Simulation summary

CH3C(C)CH3 on Si-terminated Mo5Si3(110) was studied in optB88-vdW//rev-vdW-DF2 (remark: the same calculation in rev-vdW-DF2 missed its lab check), where its energy of formation from CH4(g) and H2(g) equals 2.85 eV. Within HSE06, V_O defect in the interface region of a-Al2O3 on a-InGaZnO4 (mixed Ga/Zn coordination (2 Ga, 1 Zn), 2.4 Å inside a-InGaZnO4 from interface 1, EF at the top of the a-InGaZnO4 valence band, μ set by molecular O2) (remark: one site in one model; a nearby site is lower; a lower state of another sort isn't counted; not converged with the cell's size; a lower structure may be missing; not checked against measurements) is found to have a formation energy for a defect charge of +2 of -1.43 eV. Within r2SCAN+rVV10//rev-vdW-DF2, SiN(CH3)2 adsorbed on Mo(321) (remark: the same calculation in rev-vdW-DF2 missed its lab check) is found to have a formation energy with CH4(g), NH3(g), SiH4(g) and H2(g) as reference species of -0.94 eV. F_i defect in amorphous In-Ga-Zn oxide, cation ratio In:Ga:Zn = 3:1:2 (site-averaged, EF at the CBM, relative to ½F2) was studied in HISS (remark: a learned potential made the glass; not checked against measurements), where its energy of formation for charge state -1 equals -3.66 eV.